Computed values

When monoclinic GaAlBi<sub>2</sub>ScN<sub>5</sub> (Cm) is calculated with r2SCAN meta-GGA, the heat of formation is -0.36 eV per atom.